{"compound": "O4PdSr2", "space_group": "#55", "system": "(010) surface, thickness t = 14.6 Å", "method": "HISS+SOC", "remark": "doubtful: it includes the strain energy of another functional's geometry", "surface energy [J/m²]": 1.65}